{"formula": "wurtzite AlN", "sg": "P63mc", "case": "B on Al's site next to B on Al's site, charge -1, spin 1/2, about C1 symmetry, nucleus: Al with 4 N at 1.90 to 1.96 Å, 3.06 Å from the atom with the most spin", "xc": "PBEsol on HSE06 geometries", "remark": "this charge is never the stable one", "²⁷Al CQ [MHz]": 3.97, "∫(ρ↑ − ρ↓) dV over the atom's Voronoi cell [electrons]": 0.018}
{"formula": "alpha-Al2O3", "sg": "R-3c", "case": "F on O's site next to Ga on Al's site, charge 0, spin 1/2, about C1 symmetry, nucleus: Al with 6 O at 1.82 to 1.99 Å, 3.62 Å from the atom with the most spin", "xc": "DD-PBE0 on HSE06 geometries", "remark": "this charge is never the stable one", "²⁷Al CQ [MHz]": -3.96, "∫(ρ↑ − ρ↓) dV over the atom's Voronoi cell [electrons]": 0.003}